Calculated properties

RhCl(PF₃)₂ adsorbed on Rh(111) with a precoverage of 7.6 CO nm⁻², 1.57 nm² cell by optB88-vdW//rev-vdW-DF2 (remark: the same calculation in rev-vdW-DF2 missed its lab check on clean surfaces; it may split as it lands) => change in adsorption energy from the clean surface (positive if weaker) 0.61 eV
dissociation of adsorbed Al(CH₃)₃ into adsorbed Al(CH₃)₂ and CH₃ on the Al/Rh-terminated RhAl(110) surface bearing 3.0 PF₃ per nm², 1.01 nm² cell by harmonic transition-state theory on rev-vdW-DF2 (remark: this method missed its lab check on clean surfaces' barriers; a bond is so stretched that an adsorbate may be little more than its pieces; an adsorbed state may be short-lived) => log10 of the forward rate constant in s⁻¹ (200 °C) 12.3, log10 of the forward rate constant in s⁻¹ (300 °C) 12.4, log10 of the forward rate constant in s⁻¹ (400 °C) 12.5